{"formula": "clean m-HfO2(-111)", "case": "surface Hf atom (bonded to 6 O, and to Cl of the adsorbate; 1.2 Å below the adsorbate-free surface's top heavy atom; one of 2 alike) beside the adsorbed product of the step HfCl3* → HfCl2* + Cl* (earlier: HfCl4 dissociates at its bond to Cl), surface concentration Γ = 0.76 nm⁻²", "xc": "r2SCAN ΔSCF on r2SCAN+rVV10 geometries", "remark": "its lab check passed, but had no case like this; its calibration, in a metal, may not carry over; the product may have lower forms; less sure for a transition metal in a compound", "Hf 4f7/2 binding energy (referenced to the vacuum level of the adsorbate-free surface, calibrated to one measured line) [eV]": 21.74}